DFT results

Task: estimate the rev-vdW-DF2 result for pyrite-type platinum diphosphide (Pa-3, No. 205).
Answer: nearest-neighbour P-P distance 2.198 Å and nearest P–Pt separation 2.411 Å

Task: estimate the rev-vdW-DF2 result for pyrite-type SiP2 (Pa-3).
Answer: nearest-neighbour P-P distance 2.173 Å and nearest P–Si separation 2.413 Å